Computed values

Formula; Case; Functional; Iridium–sulfuryl O bond length [Å]; Shortest Ir–O(water) distance [Å]; Length of the longest iridium–water bond [Å]
[Ir(SO4)(H2O)5]⁺(aq); "octahedral, singlet, ligand bound by 1 sulfuryl O; ligand, in any protonation state: sulfate"; B3LYP-D4/C-PCM with no outer waters; 2.038; 2.059; 2.089